Computed values

[SCAN] cubic magnesium titanate (MgTiO₃) [Pm3̄m]: lowest optical phonon at the zone centre (negative if imaginary) = -251.1 cm⁻¹
[DFT-HSE06] 2H-tin disulfide, -2.4% (0001) biaxial strain: calculated band gap = 2.17 eV; vs experiment: SnS2 (P-3m1): band gap 2.22 eV (single crystal, n-type, grown by chlorine vapor transport)
[DFT-PBE] cubic FHIn [F4̄3m]: volume = 14.7 Å³/atom
[TPSS] monoclinic Fe₆SiZn [P2/m]: density of states within about 0.2 eV of the Fermi level = 0.604 states/eV per atom, spin polarisation near the Fermi level = -2.92 %, largest spin moment on one atom = 2.502 μB
[DFT-PBE] orthorhombic Mg₃S₃SeZn [Pmm2], -3% (001) biaxial strain: calculated band gap = 2.58 eV
[DFT-PBEsol] HfZrN2 [P4/mmm]: elastic constant C13 = 108.8 GPa, elastic constant C33 = 619.5 GPa, elastic constant C44 = 124.2 GPa, Poisson's ratio (Hill average) = 0.253, longitudinal speed of sound in a polycrystal = 6.853 km/s, transverse speed of sound in a polycrystal = 3.940 km/s
[DFT-r2SCAN] orthorhombic MnO₈RuSr₄ [Cmmm]: largest spin moment on one atom = 3.640 μB
[MS2] tetragonal Cu₃In₃TiV [P4mm]: density of states within about 0.2 eV of the Fermi level = 0.711 states/eV per atom